Relaxed structures from a DFT study of interstitial H in amorphous In-Ge oxide (In:Ge = 5:1)

They can include metastable forms and reference structures, such as a clean host or a free molecule. Learned potentials proposed many of the starting structures, and made any amorphous part.

A periodic cell (Ge10HIn50O95, charge -1), relaxed in r2SCAN:
156
Lattice="12.6658 0 0 0 12.6658 0 0 0 12.6658" pbc="T T T"
In 3.002 2.132 0.001
Ge 8.289 4.977 0.066
O 3.509 5.28 0.115
O 9.13 6.506 0.093
O 0.062 0.715 0.214
O 7.102 9.364 0.193
Ge 8.783 9.83 0.159
O 4.763 8.014 0.445
O 8.788 11.579 0.377
O 10.004 1.344 0.532
In 10.851 12.071 0.57
O 2.909 12.661 0.623
O 6.601 5.246 0.666
In 0.27 8.703 0.814
O 11.614 6.942 0.978
In 11.688 2.336 1.145
O 2.428 9.484 1.069
O 6.387 12.347 1.145
O 8.71 3.693 1.186
O 4.702 2.112 1.308
O 9.817 9.266 1.433
O 12.302 10.811 1.444
In 6.667 2.687 1.488
O 2.086 3.338 1.483
Ge 2.953 4.899 1.739
In 6.1 8.883 1.925
In 1.14 12.324 1.852
In 4.546 0.152 2.032
In 9.681 7.258 2.027
In 12.332 5.583 2.389
O 1.744 6.019 2.352
In 8.029 12.076 2.515
O 12.265 3.571 2.635
O 4.619 10.437 2.57
Ge 2.986 9.783 2.682
O 7.735 1.449 2.847
O 7.654 7.422 2.784
O 4.225 4.662 2.921
In 6.248 5.708 2.874
O 4.991 7.384 2.946
O 0.188 8.528 2.9
O 10.098 11.85 2.898
O 12.477 0.98 2.951
O 10.263 5.516 3.04
O 2.681 0.925 3.148
O 6.932 3.823 3.304
In 9.072 3.772 3.319
In 11.337 9.989 3.271
O 1.89 10.979 3.304
In 1.295 2.508 3.359
O 7.199 10.197 3.399
O 5.425 0.041 4.011
O 10.207 8.218 3.968
O 3.049 8.614 3.963
In 1.337 7.38 4.245
In 10.911 0.51 4.431
In 8.282 8.773 4.505
O 9.92 2.392 4.584
O 12.623 5.862 4.575
Ge 4.43 7.38 4.633
In 6.821 1.56 4.737
In 5.422 10.691 4.728
O 12.04 11.175 4.842
O 1.964 3.53 5.028
O 5.653 5.91 4.996
In 3.489 0.594 5.064
In 3.974 4.342 5.085
O 8.775 5.014 5.149
In 10.608 6.22 5.128
O 8.277 12.592 5.124
O 3.074 6.364 5.168
O 4.738 2.281 5.323
In 1.506 10.79 5.425
O 5.309 8.636 5.483
O 3.635 11.203 5.626
O 0.993 8.765 5.813
O 1.643 0.241 5.986
O 9.543 10.205 6.128
O 8.007 7.742 6.243
In 0.601 4.262 6.415
In 7.231 5.734 6.403
O 6.779 10.56 6.363
Ge 8.291 11.445 6.436
O 11.23 0.593 6.54
O 7.318 2.564 6.503
In 9.341 3.333 6.469
O 11.17 4.402 6.504
O 10.936 7.283 6.916
In 11.443 11.244 6.941
O 4.584 4.371 7.121
H 0.573 10.848 7.268
In 6.33 8.68 7.385
In 5.188 2.382 7.452
In 1.228 7.694 7.535
O 6.089 0.381 7.652
O 0.508 5.823 7.775
In 9.637 8.519 7.839
O 0.809 2.73 7.934
O 8.612 5.054 7.877
O 3.329 7.689 7.852
In 1.945 0.199 8.021
O 8.811 12.098 7.984
O 6.228 6.636 8.1
O 9.638 2.295 8.25
O 3.402 1.661 8.27
In 11.028 5.64 8.302
In 11.643 1.825 8.374
In 7.869 1.292 8.47
In 4.295 5.931 8.495
O 7.948 9.172 8.665
O 10.829 10.175 8.715
O 0.115 0.047 9.049
O 5.336 9.608 9.031
O 3.17 11.423 9.011
In 5.33 11.766 9.057
O 6.348 2.567 9.242
O 1.157 8.955 9.186
In 3.27 9.193 9.322
O 2.764 5.001 9.44
In 2.326 2.964 9.515
O 11.283 3.967 9.491
In 7.812 5.806 9.629
O 9.872 6.896 9.619
In 9.324 11.346 9.958
In 12.406 10.125 10.182
O 5.807 4.854 10.435
O 7.176 11.252 10.362
O 8.555 0.802 10.516
In 6.984 9.156 10.539
O 11.705 1.804 10.606
Ge 5.724 3.114 10.771
O 3.724 7.316 10.78
O 4.952 0.013 10.929
O 1.863 1.191 10.866
O 12.471 5.931 10.917
O 6.937 7.167 10.935
Ge 0.126 0.376 10.959
O 4.015 2.857 11.013
Ge 12.203 4.153 10.961
O 8.552 4.309 11.122
O 11.121 11.826 11.081
In 2.015 5.88 11.167
O 9.173 9.483 11.161
In 3.014 11.947 11.227
In 9.692 2.374 11.34
O 1.23 3.774 11.272
O 3.501 9.891 11.316
O 0.976 11.427 11.258
In 10.821 7.127 11.521
O 11.838 8.898 11.718
In 6.872 0.088 11.835
In 5.291 6.296 11.935
O 6.731 2.341 12.018
O 11.159 3.809 12.341
O 1.716 7.589 12.348
Ge 3.257 8.474 12.322

A periodic cell (Ge10HIn50O95, charge -1), relaxed in HSE06:
156
Lattice="12.6658 0 0 0 12.6658 0 0 0 12.6658" pbc="T T T"
In 3.048 2.107 0.018
Ge 8.288 4.968 0.066
O 3.515 5.297 0.124
O 9.156 6.478 0.092
O 0.07 0.711 0.207
O 7.118 9.36 0.195
Ge 8.79 9.836 0.159
O 4.762 8.017 0.447
O 8.817 11.574 0.406
O 10.032 1.343 0.535
In 10.87 12.076 0.544
O 2.916 12.652 0.639
O 6.615 5.275 0.658
In 0.27 8.691 0.818
O 11.62 6.938 0.992
In 11.714 2.336 1.12
O 2.425 9.469 1.071
O 6.404 12.33 1.137
O 8.701 3.687 1.188
O 4.727 2.077 1.328
O 9.822 9.249 1.416
O 12.295 10.829 1.446
In 6.676 2.672 1.504
O 2.128 3.324 1.476
Ge 2.956 4.898 1.736
In 6.098 8.888 1.911
In 1.138 12.332 1.865
In 4.567 0.123 2.034
In 9.687 7.253 2.017
In 12.331 5.585 2.397
O 1.738 5.996 2.352
In 8.039 12.073 2.515
O 12.299 3.576 2.585
O 4.617 10.427 2.563
Ge 2.985 9.782 2.675
O 7.664 7.416 2.766
O 7.689 1.426 2.876
O 4.22 4.672 2.926
In 6.249 5.712 2.866
O 0.191 8.548 2.897
O 10.087 11.849 2.94
O 12.487 0.994 2.954
O 10.259 5.517 3.042
O 5.027 7.392 2.957
O 2.672 0.931 3.154
In 1.305 2.52 3.348
O 6.947 3.845 3.274
In 9.065 3.787 3.321
In 11.337 9.997 3.265
O 1.898 10.981 3.295
O 7.192 10.188 3.398
O 3.052 8.588 3.923
O 5.409 0.017 4.014
O 10.196 8.233 3.955
In 1.337 7.392 4.24
In 10.923 0.52 4.423
In 8.265 8.744 4.462
O 9.915 2.398 4.565
O 12.608 5.899 4.552
Ge 4.436 7.369 4.628
In 5.422 10.674 4.735
In 6.806 1.511 4.77
O 12.051 11.165 4.834
In 3.482 0.571 5.049
O 1.935 3.555 5.018
O 5.654 5.903 4.998
In 3.959 4.333 5.078
In 10.608 6.223 5.12
O 8.778 5.018 5.155
O 3.08 6.365 5.157
O 8.246 12.578 5.157
O 4.724 2.254 5.34
In 1.502 10.788 5.413
O 5.278 8.631 5.497
O 3.626 11.185 5.589
O 1.028 8.765 5.814
O 1.67 0.212 6.017
O 7.979 7.767 6.212
O 9.552 10.224 6.171
In 0.595 4.274 6.432
In 7.246 5.767 6.394
O 6.768 10.555 6.376
O 11.233 0.587 6.523
O 7.318 2.545 6.504
In 9.337 3.334 6.451
O 11.165 4.414 6.49
Ge 8.278 11.436 6.462
O 10.875 7.276 6.907
In 11.449 11.251 6.927
O 4.527 4.343 7.109
H 0.552 10.832 7.275
In 6.317 8.675 7.386
In 5.165 2.372 7.463
In 1.234 7.72 7.545
O 6.072 0.388 7.692
O 0.483 5.865 7.743
In 9.642 8.562 7.823
O 0.794 2.779 7.945
O 8.591 5.064 7.879
O 3.315 7.689 7.882
In 1.973 0.177 8.038
O 8.771 12.102 8.009
O 6.201 6.626 8.072
O 9.649 2.282 8.208
O 3.379 1.673 8.288
In 11.004 5.647 8.285
In 11.652 1.837 8.364
In 4.274 5.92 8.445
In 7.864 1.316 8.466
O 7.939 9.131 8.656
O 10.83 10.196 8.72
O 0.144 0.095 9.042
O 5.341 9.609 9.04
O 3.188 11.419 9.023
In 5.34 11.756 9.08
O 6.332 2.571 9.245
O 1.16 8.986 9.178
In 3.276 9.193 9.341
In 2.322 2.972 9.528
O 11.285 3.987 9.479
O 2.787 5.004 9.459
In 7.818 5.804 9.635
O 9.884 6.882 9.635
In 9.327 11.379 9.968
In 12.396 10.12 10.19
O 7.183 11.255 10.378
O 8.548 0.824 10.52
O 5.829 4.852 10.463
In 7.013 9.16 10.531
O 11.699 1.802 10.594
Ge 5.729 3.12 10.779
O 3.718 7.324 10.808
Ge 0.143 0.396 10.945
O 1.875 1.195 10.891
Ge 12.199 4.164 10.944
O 12.481 5.93 10.939
O 6.934 7.175 10.912
O 4.944 12.651 10.946
O 4.025 2.857 11.031
O 8.549 4.293 11.13
O 11.122 11.835 11.07
O 1.219 3.781 11.244
In 2.027 5.873 11.182
O 9.172 9.519 11.159
O 0.968 11.443 11.224
In 3.006 11.937 11.24
O 3.469 9.885 11.325
In 9.703 2.366 11.354
In 10.837 7.113 11.524
O 11.847 8.885 11.72
In 6.857 0.095 11.833
In 5.3 6.31 11.927
O 6.711 2.334 12.031
O 11.166 3.791 12.319
Ge 3.252 8.463 12.328
O 1.716 7.578 12.36

A periodic cell (Ge10HIn50O95, charge -1), relaxed in r2SCAN:
156
Lattice="12.6658 0 0 0 12.6658 0 0 0 12.6658" pbc="T T T"
O 0.098 0.786 0.127
Ge 8.33 4.959 0.071
O 9.178 6.483 0.091
O 3.514 5.207 0.177
O 7.109 9.342 0.197
Ge 8.783 9.827 0.163
In 3.16 2.347 0.28
O 10.008 1.325 0.366
O 4.757 8.035 0.444
O 8.777 11.57 0.41
O 2.902 0.178 0.56
In 10.824 12.07 0.588
O 6.641 5.23 0.694
In 0.273 8.764 0.798
O 11.628 7.005 0.972
O 2.42 9.533 1.028
In 11.605 2.361 1.101
O 6.382 12.313 1.143
O 8.761 3.705 1.222
O 9.849 9.293 1.42
O 4.778 2.146 1.545
In 6.752 2.701 1.505
O 12.308 10.879 1.457
O 2.065 3.436 1.662
Ge 2.938 4.993 1.847
In 1.14 12.432 1.844
In 6.09 8.922 1.93
In 4.555 0.121 2.032
In 9.682 7.302 2.026
In 12.329 5.644 2.393
O 1.742 6.15 2.377
O 12.19 3.633 2.535
O 4.6 10.483 2.529
Ge 2.969 9.82 2.644
In 8.007 12.054 2.566
O 12.325 0.998 2.81
O 7.758 1.428 2.836
O 7.655 7.45 2.778
In 6.26 5.749 2.89
O 4.983 7.451 2.949
O 0.215 8.614 2.908
O 4.264 4.772 2.954
O 10.093 11.833 2.979
O 10.248 5.583 3.057
O 2.537 0.997 3.169
O 6.928 3.836 3.336
In 11.36 10.029 3.338
O 1.898 11.045 3.254
In 9.059 3.878 3.367
O 7.176 10.192 3.425
In 1.099 2.561 3.551
O 5.383 0.081 3.997
O 10.21 8.255 3.974
O 3.025 8.697 3.965
In 1.319 7.439 4.279
In 10.858 0.653 4.366
O 12.594 5.924 4.538
In 8.281 8.765 4.536
O 9.777 2.44 4.613
Ge 4.422 7.45 4.635
In 6.808 1.612 4.709
In 5.439 10.743 4.741
O 5.659 5.998 4.982
O 12.132 11.075 5.013
In 3.434 0.663 5.062
H 12.589 2.55 5.083
O 2.139 3.65 5.05
In 4.051 4.421 5.132
O 8.148 12.565 5.084
O 8.722 5.072 5.19
In 10.589 6.232 5.151
O 3.075 6.458 5.2
O 4.757 2.302 5.344
In 1.598 10.768 5.374
O 5.295 8.693 5.501
O 3.658 11.255 5.598
O 1.055 8.81 5.918
O 1.627 0.145 6.058
O 9.457 10.199 6.068
In 0.522 4.038 6.329
O 7.978 7.725 6.275
O 10.985 0.588 6.428
O 6.714 10.593 6.44
Ge 8.237 11.455 6.421
O 7.33 2.518 6.537
In 9.296 3.37 6.537
O 11.105 4.437 6.516
In 7.122 5.686 6.478
O 10.965 7.283 6.929
In 11.324 11.279 6.958
O 4.912 4.478 7.122
In 6.323 8.686 7.404
In 5.222 2.396 7.455
In 1.337 7.544 7.517
O 6.093 0.37 7.683
O 0.557 5.687 7.678
In 9.593 8.453 7.823
O 0.755 2.567 7.931
O 8.537 5.002 7.903
O 3.402 7.626 7.91
O 8.834 12.085 7.959
In 1.921 0.253 8.112
In 11.605 1.609 8.224
O 3.395 1.766 8.194
O 6.275 6.693 8.212
O 9.637 2.297 8.347
In 11.12 5.634 8.297
In 7.855 1.271 8.473
O 12.599 12.185 8.508
In 4.383 5.895 8.63
O 7.959 9.191 8.695
O 10.78 10.084 8.658
O 3.196 11.422 8.981
O 1.169 8.957 9.054
O 5.34 9.582 9.07
In 5.355 11.73 9.062
O 6.316 2.541 9.29
In 3.261 9.214 9.289
In 2.259 2.945 9.513
O 11.301 3.96 9.511
O 2.766 4.965 9.455
O 9.896 6.854 9.614
In 7.848 5.798 9.662
In 9.3 11.264 9.926
In 12.427 10.13 10.048
O 1.665 0.973 10.327
O 11.673 1.585 10.366
O 7.185 11.201 10.4
O 8.522 0.762 10.498
O 5.686 4.819 10.479
In 6.973 9.104 10.559
Ge 5.645 3.07 10.798
O 3.747 7.276 10.807
Ge 12.228 4.226 10.947
O 12.523 5.975 10.919
O 4.965 12.646 10.925
Ge 0.055 0.295 11.021
O 6.959 7.116 10.997
In 9.756 2.361 11.104
O 3.928 2.726 11.076
O 8.512 4.277 11.122
O 11.118 11.758 11.077
In 2.068 5.853 11.213
O 9.194 9.428 11.183
O 0.966 11.393 11.236
In 3.001 12.005 11.184
O 1.216 3.719 11.298
O 3.452 9.9 11.285
In 10.832 7.192 11.508
O 11.919 8.919 11.646
In 6.889 0.075 11.844
In 5.303 6.279 12.002
O 6.639 2.318 12.06
O 11.133 3.748 12.225
Ge 3.255 8.486 12.303
O 1.738 7.57 12.38

A periodic cell (Ge10HIn50O95, charge -1), relaxed in HSE06:
156
Lattice="12.6658 0 0 0 12.6658 0 0 0 12.6658" pbc="T T T"
O 0.11 0.762 0.108
Ge 8.308 4.965 0.063
O 9.195 6.463 0.094
O 3.518 5.245 0.186
O 7.135 9.346 0.195
Ge 8.803 9.834 0.161
In 3.206 2.297 0.324
O 10.044 1.323 0.402
O 4.755 8.047 0.442
O 8.835 11.563 0.456
O 2.918 0.147 0.588
In 10.867 12.072 0.568
O 6.639 5.279 0.679
In 0.271 8.75 0.815
O 11.637 6.994 0.988
O 2.413 9.516 1.033
In 11.666 2.354 1.071
O 6.433 12.288 1.105
O 8.733 3.705 1.208
O 9.861 9.264 1.398
In 6.764 2.674 1.521
O 12.309 10.894 1.482
O 4.81 2.076 1.578
O 2.105 3.421 1.647
Ge 2.943 4.985 1.841
In 6.099 8.915 1.908
In 1.14 12.444 1.883
In 4.617 0.044 1.996
In 9.69 7.296 2.018
In 12.336 5.645 2.4
O 1.743 6.125 2.382
O 12.232 3.639 2.489
O 4.609 10.466 2.498
Ge 2.977 9.817 2.635
In 8.041 12.043 2.552
O 12.293 1.006 2.797
O 7.668 7.445 2.767
O 7.716 1.392 2.865
In 6.253 5.746 2.88
O 0.226 8.626 2.914
O 4.26 4.774 2.958
O 5.024 7.453 2.958
O 10.254 5.584 3.051
O 10.09 11.809 3.068
O 2.463 1.022 3.193
O 6.94 3.854 3.298
O 1.929 11.048 3.259
In 9.048 3.907 3.351
In 11.38 10.033 3.37
O 7.177 10.193 3.416
In 1.074 2.578 3.575
O 3.045 8.674 3.927
O 5.363 0.049 3.978
O 10.206 8.27 3.966
In 1.341 7.434 4.271
In 10.828 0.698 4.351
O 12.585 5.961 4.516
In 8.276 8.756 4.49
O 9.755 2.469 4.586
Ge 4.44 7.439 4.63
In 6.78 1.567 4.735
In 5.459 10.727 4.746
In 3.423 0.623 5.022
O 5.666 5.98 4.987
H 12.565 2.553 5.086
O 2.103 3.693 5.054
In 4.03 4.412 5.13
In 10.603 6.237 5.14
O 12.18 10.991 5.068
O 8.117 12.563 5.127
O 8.733 5.094 5.177
O 3.094 6.459 5.185
O 4.73 2.26 5.351
In 1.627 10.732 5.381
O 5.286 8.685 5.509
O 3.672 11.229 5.56
O 1.127 8.773 5.92
O 1.669 0.095 6.085
O 9.464 10.219 6.109
O 7.965 7.77 6.241
O 11.005 0.597 6.393
In 0.519 4.052 6.364
In 7.167 5.751 6.449
O 7.307 2.527 6.525
In 9.279 3.388 6.508
O 11.1 4.451 6.499
O 6.711 10.589 6.453
Ge 8.229 11.455 6.452
O 10.907 7.283 6.922
In 11.355 11.321 6.963
O 4.797 4.434 7.123
In 6.307 8.684 7.411
In 5.191 2.385 7.459
In 1.347 7.549 7.54
O 6.087 0.38 7.714
O 0.522 5.723 7.672
In 9.596 8.542 7.748
O 0.749 2.593 7.941
O 8.533 5.029 7.89
O 3.392 7.619 7.954
O 8.811 12.101 7.985
In 1.924 0.254 8.126
In 11.6 1.641 8.218
O 3.384 1.758 8.236
O 6.253 6.675 8.166
O 9.632 2.293 8.27
In 11.081 5.646 8.281
In 7.846 1.306 8.47
O 12.586 12.265 8.509
In 4.37 5.87 8.602
O 7.953 9.14 8.684
O 10.797 10.122 8.654
O 1.165 8.979 9.049
O 3.194 11.418 8.986
O 5.342 9.593 9.076
In 5.339 11.733 9.068
O 6.284 2.539 9.298
In 3.262 9.215 9.307
In 2.264 2.946 9.532
O 11.309 3.975 9.479
O 2.774 4.965 9.484
In 7.879 5.827 9.654
O 9.913 6.829 9.65
In 9.308 11.312 9.936
In 12.406 10.091 10.075
O 1.66 0.971 10.334
O 11.646 1.586 10.364
O 7.193 11.223 10.392
O 8.514 0.801 10.505
O 5.673 4.827 10.488
In 7.004 9.127 10.55
Ge 5.633 3.089 10.806
O 3.729 7.29 10.834
Ge 12.224 4.214 10.917
O 12.534 5.954 10.949
O 4.941 12.617 10.935
Ge 0.049 0.298 10.986
O 6.948 7.136 10.956
O 3.929 2.728 11.122
O 8.497 4.281 11.122
O 11.115 11.767 11.072
In 9.75 2.349 11.174
In 2.072 5.842 11.237
O 9.187 9.491 11.168
O 0.945 11.393 11.189
In 2.976 11.991 11.189
O 1.199 3.709 11.273
O 3.415 9.895 11.293
In 10.858 7.147 11.525
O 11.903 8.898 11.67
In 6.86 0.095 11.811
In 5.305 6.305 11.983
O 6.612 2.325 12.072
O 11.14 3.725 12.201
Ge 3.243 8.477 12.308
O 1.727 7.567 12.389
